Calculated properties

With LDA, we obtain for Hf6CoZn2 (P-62m) a DOS within ~0.4 eV of EF of 1.142 states/eV per atom. Calculations on Mg₄Zr₅(100) (I4/mmm, #139) (18.8-Å-thick slab) with vdW-DF3-opt1 yield a DOS within ~0.2 eV of EF of 1.193 states/eV per atom. With HISS, we obtain for the (001) surface of PdAg2 (Pnma) (18.1 Å film) a computed energy band gap of 0.00 eV. With LDA, we obtain for NaTaOCl₄ (C2/m, #12) a computed energy band gap of 2.78 eV. Calculations on Au incorporated on the Pd sublattice (AuPd) in Rh₂PdAl₃ (P4/mmm, #123) (1/4 substitution) with MVS yield a DOS within ~0.4 eV of EF of 0.308 states/eV per atom. Calculations on SrMg₂Ag₄(100) (I4/mmm, #139) (7.2-Å-thick slab) with HISS (remark: doubtful) yield a DOS within ~0.2 eV of EF of 0.406 states/eV per atom. With r2SCAN, we obtain for a neutral missing Cs atom (VCs) in Cs₂GeI₄ (I4/mmm, #139) (35-atom host supercell) an average outward relaxation of the first-neighbor shell around the defect of 0.073 Å and a largest atomic shift in the host crystal of 0.201 Å. With Hartree-Fock, we obtain for a neutral In antisite on the Bi site (InBi) in Bi₂InSe₄I (C2/m, #12) (24-atom host supercell) a computed widest DOS gap near the Fermi level EF of 7.135 eV and a computed HOMO-LUMO gap of 7.135 eV. Calculations on the (11-20) surface of Co3AgCu2 (P3m1) (6.4 Å film) with r2SCAN yield an average nearest-neighbor distance ⟨dNN⟩ of 2.410 Å, a distance between the top and bottom atomic planes of the slab of 5.930 Å and a shortest nearest-neighbor distance of 2.287 Å. With PET-OMat-S (machine-learned potential), we obtain for Ti₂Nb₂CN₃ (C2/m, #12) a cell volume per atom of 10.5 Å³ per atom. With r2SCAN, we obtain for In incorporated on the Ga sublattice (InGa) in Ti₃MoGa₂ (P4/mmm, #123) (1/8 substitution) a lattice parameter along the a axis of 3.230 Å, a lattice parameter c of 9.215 Å, a mean distance between the dopant and its 14 nearest neighbours of 2.991 Å and a change in average atomic volume of 1.831 %. With r2SCAN, we obtain for a neutral W vacancy in WPd5Cu4 (P4/mmm) (40-atom cell, from the pure elements) a ΔEf of 1.72 eV.